## GaTa in P21/m
HSE results
computed Eg: 0.0 eV

## PtNiAs4 in P21/c
HSE03 results
computed Eg: 0.0 eV